compound & case & theory & remark & result \\
\hline
otherwise H-covered Si(001)-2×1 & band of the antisymmetric Si-H stretch of SiH3 bonded to Ge (2 modes per cell) at the reacting site after the step SiH3Cl(g) → SiH3* + Cl* (at neighbouring atoms of two dimers in one row (bare Ge and bare Ge)), 2.4 nm² cell & rev-vdW-DF2 & the product may have lower forms & ⟨d⟩ of the stretching bonds 1.493 Å \\
amorphous SiO2 with 4.1 OH/nm² & band of the antisymmetric Si-O stretch of O bonded to two Si (one mode per cell) at the reacting site after the step O-SiHCl2* + H2O → O-SiHCl(OH)* + HCl (earlier: SiHCl3 binds at O-H and loses Cl as HCl), 1.5 nm² cell & rev-vdW-DF2 & one small patch, and a learned potential made the glass; the product may have lower forms & ⟨d⟩ of the stretching bonds 1.632 Å \\
hydroxylated monoclinic HfO2(001), with 7.6 bridging OH per nm² & band of the O-H stretch of OH bonded to three Hf (one mode per cell) at the reacting site after the step O-H* + HfCl4 → O-HfCl3* + HCl, 1.1 nm² cell & r2SCAN+rVV10 & the product may have lower forms & ⟨d⟩ of the stretching bonds 0.966 Å; Cartesian force constant of the bonded pair projected onto the bond axis 47.2 eV/Å² \\
β-Si3N4(0001) functionalized with NH2 at 6.0/nm² and NH at 6.0/nm² & band of the antisymmetric Si-N stretch of N bonded to Hf and two Si (one mode per cell) at the reacting site after the step N-H* + Hf(OMe)4 → N-Hf(OMe)3* + MeOH, 1.5 nm² cell & r2SCAN+rVV10 & the product may have lower forms & ⟨d⟩ of the stretching bonds 1.686 Å; Cartesian force constant of the bonded pair projected onto the bond axis 21.7 eV/Å²; contrib. of named motion to band 72 % \\